When a Si_{Al} center in tetragonal Y-Co-Al compound Y₂CoAl [P4/mmm, #123] (1 in 8) is calculated with PBEsol, the lattice parameter a is 3.390 Å, the length of lattice vector c is 7.089 Å, the average of the 14 shortest interatomic distances from the doping site is 3.239 Å and the relative change in volume per atom is -0.681 %. When a neutral Mn-on-Ge antisite (site 1 of 3) in HfMn6Ge6 [P6/mmm] (39-atom cell) is calculated with r2SCAN, the DOS within ~0.4 eV of EF is 0.412 states/eV per atom, the spin polarization near the Fermi level is -1.90 %, the net spin magnetisation per cell is 42.08 μB and the largest single-site spin moment (m_max) is 3.384 μB. We ran HISS on the hexagonal barium molybdenum selenide BaMo₃Se₃(0001) surface [P6₃/m, #176] (11.2 Å film) (remark: doubtful: it includes the strain energy of another functional's geometry) and found that its γ_surf is 0.94 J m-2. We ran HISS on the (110) surface of Au5CuBi4 [I4] (18.2 Å film) and found that its DOS within ~0.2 eV of EF is 0.375 states/eV per atom. When the (10-10) surface of Ti3Cu4Ge2 [P-62m] (21.2 Å film) is calculated with PBEsol, the γ_surf is 2.16 J m-2. When the trigonal cadmium cobalt fluoride CdCo₂F₆(101̄0) surface [P3̄1m, #162] (13.4 Å film) is calculated with HSE06, the ionisation energy is 7.15 eV. When a neutral Hf vacancy (site 2 of 2) in BaSr2Hf3O9 [P4/mmm] (30-atom cell) is calculated with OFR2, the net spin magnetisation per cell is 4.001 μB and the largest single-site spin moment (m_max) is 0.463 μB. We ran r2SCAN on monoclinic lanthanum yttrium bismuth telluride La₅YBi₂Te₄ [C2, #5] and found that its calculated band gap is 0.00 eV. We ran PBEsol on trigonal calcium silver selenide CaAg₂Se₂ [P3̄m1, #164] and found that its calculated minimum vertical band gap is 0.475 eV. We ran r2SCAN+D3(BJ)-ATM+SOC on cubic Sc-Au-Zn-Al compound ScAuZnAl [F4̄3m, #216] and found that its DOS within ~0.2 eV of EF is 0.278 states/eV per atom and its average Fermi velocity is 8.441 10⁵ m/s. When Cl substituting for O (site 2 of 3) in Cs2LiMnO4 [Cmc21] (1 in 16) is calculated with HSE06 (remark: doubtful: a label or description may not fit the structure that was computed), the average distance from the impurity site to its closest neighbour is 2.442 Å. When rhombohedral Fe-Co-Ni compound FeCoNi₃ [R3m, #160] is calculated with LDA (remark: doubtful: it includes the strain energy of another functional's geometry), the heat of formation is 0.01 eV atom⁻¹.